DFT results

crystal, symmetry, case, method, remark, formation energy [eV]
NbMoSe4, Cm, "neutral antisite Se on the Mo sublattice, 36-atom cell, μi = μi(pure element)", MACE-MPA-0 (machine-learned potential), doubtful: it includes the strain energy of another functional's geometry, 3.67
TaMoN2, P-3m1, "neutral Ta vacancy, 36-atom cell, μi = μi(pure element)", DFT (LDA), -, 1.99
yttrium orthoniobate, P21, "neutral O vacancy (next to 2 Nb, 4 O and 2 Y), 24-atom cell, μi = μi(pure element)", DFT-PBE, doubtful: it includes the strain energy of another functional's geometry, 4.95
Al2SbBi, P-4m2, "neutral Al vacancy, 32-atom cell, from the pure elements", DFT (LDA), doubtful, 1.57
HfZrCN, R3m, "neutral Hf vacancy, 28-atom cell, μi = μi(pure element)", DFT-r2SCAN, doubtful: it includes the strain energy of another functional's geometry, 5.42
sodium iodide, Fm-3m, "neutral I vacancy, Na-rich limit, 32-atom supercell", DFT (LDA), doubtful: it includes the strain energy of another functional's geometry, 1.21
InGa2As3, Cm, "neutral As vacancy (next to 1 Ga and 3 In), +0.8% biaxial strain in the (10-10) plane (cubic {211}), 24-atom supercell, referenced to the pure elements", MACE-MPA-0 (machine-learned potential), -, 1.50
Hf2TiC3, P-3m1, "neutral N interstitial, 24-atom cell, from the pure elements", DFT-r2SCAN, -, 3.32
CSi9, I-4m2, "neutral C vacancy, C-rich limit, 50-atom supercell", PET-MAD-S 1.6 (machine-learned potential), -, 0.38
IrAl, P3m1, "neutral interstitial C atom, 32-atom supercell at -3% equibiaxial strain parallel to (0001), Al-rich growth conditions", DFT-PBE, -, 1.74
yttrium monoaluminate, R32, "neutral Al vacancy, 40-atom cell, μi = μi(pure element)", PET-OMat-S (machine-learned potential), -, 8.60
sillimanite (Al2SiO5), -, "neutral Si vacancy, 32-atom cell, μi = μi(pure element)", DFT-r2SCAN, -, 15.27
EuGe2-type strontium digermanide, -, "neutral Ge vacancy, Ge-rich limit, 27-atom supercell", PET-OMAD-S (machine-learned potential), -, 0.99
Li5CuO2S, P4/mmm, "neutral antisite S on the Cu sublattice, 36-atom cell, μi = μi(pure element)", DFT-PBE, -, 1.55
yttrium orthoscandate, P-1, "neutral antisite Y on the Sc sublattice, 30-atom cell, μi = μi(pure element)", DFT-r2SCAN, -, -0.15
CoNiSi4, R-3m, "neutral antisite Ni on the Si sublattice (4-fold site), 24-atom cell, μi = μi(pure element)", SevenNet-0 (machine-learned potential), -, -0.25
ordered W0.5Mo0.5SSe, P3m1, "neutral S vacancy (site 2 of 4), 36-atom cell, μi = μi(pure element)", PET-OMat-S+D3(BJ) (machine-learned potential), -, 3.46
zirconium(IV) telluride, P-3m1, "neutral Te interstitial, Te-rich limit, 27-atom supercell", DFT-r2SCAN, doubtful: it includes the strain energy of another functional's geometry, 3.91
Al2Cu, P-3m1, "neutral N interstitial, 27-atom cell, Cu-rich", SevenNet-0 (machine-learned potential), -, -0.68
ZnSnN2, R3m, "neutral H interstitial, 28-atom cell, from the pure elements", DFT-r2SCAN, -, -0.12
W2Mo2STe7, Pm, "neutral W vacancy (10-fold site), 24-atom cell, from the pure elements", r2SCAN+rVV10, doubtful: it includes the strain energy of another functional's geometry, 2.87
SiGe2N4, P21/m, "neutral Si-on-Ge antisite (site 2 of 2), 28-atom cell, from the pure elements", PET-OMat-S (machine-learned potential), -, -2.40
ordered Ge1.5Si1.5N4, P-6, "neutral antisite Si on the Ge sublattice, 42-atom cell, μi = μi(pure element)", DFT-PBE, doubtful: it includes the strain energy of another functional's geometry, -2.83
V3CN2, P-3m1, "neutral vanadium vacancy (next to 6 N), 24-atom cell, μi = μi(pure element)", DFT (LDA), doubtful: it includes the strain energy of another functional's geometry, 2.56
TiAl2, Cmcm, "neutral Al vacancy (next to 6 Al and 6 Ti), 36-atom cell, Ti-rich", PET-OMat-S (machine-learned potential), -, 1.78
bixbyite diindium trioxide, Ia-3, "neutral interstitial H atom, O-rich limit, 40-atom supercell", DFT-PBE, doubtful, 0.17
InSb3Te6, -, "neutral Te vacancy (site 1 of 6) in a sheet, 20-atom cell, from the pure elements", PBE+D3, doubtful: it includes the strain energy of another functional's geometry, 1.17
Hf3Zr4Sn, Pmm2, "neutral Hf-on-Zr antisite (next to 5 Hf, 1 Sn and 6 Zr), 32-atom cell, from the pure elements", DFT-PBE, -, 0.02
Sb3As, R-3m, "neutral Sb vacancy, under +1.5% of biaxial strain in the (0001) plane, 32-atom cell, As-rich", DFT-PBE, -, 1.34
Ti4Mo2AlSn, R-3m, "neutral antisite Al on the Sn sublattice, 32-atom cell, μi = μi(pure element)", PET-OMat-S (machine-learned potential), -, -0.25
ordered Ga0.5Al0.5N, P3m1, "neutral antisite Al on the Ga sublattice (site 1 of 2), 32-atom cell, μi = μi(pure element)", DFT (LDA), doubtful: it includes the strain energy of another functional's geometry, -1.78
Fe3Co2Ni, P4/mmm, "neutral antisite Fe on the Ni sublattice, 24-atom cell, μi = μi(pure element)", DFT-r2SCAN, doubtful: it includes the strain energy of another functional's geometry, -0.26